Calculated properties

TiAgZnGa (Pmmm) by PET-OMat-S (machine-learned potential) -> lowest zone-center optical phonon frequency (negative if imaginary) 89.75 1/cm
LaAuO2 (R-3m), +1.5% biaxial strain in the (0001) plane by DFT-LDA -> lowest zone-center optical phonon frequency (negative if imaginary) 81.73 1/cm
Cu3Mg2S4Te (R3m, no. 160), +1.5% axial strain in the [0001] direction by r²SCAN -> lowest zone-center optical phonon frequency (negative if imaginary) 19.43 1/cm
NaBiHf2O6 (R3), +3% uniaxial strain along [11-20], other dimensions held by GGA-PBEsol -> lowest zone-center optical phonon frequency (negative if imaginary) 87.93 1/cm, orientationally averaged electronic relative permittivity εr,∞ 5.033, zero-frequency electronic refractive index (directional average) 2.244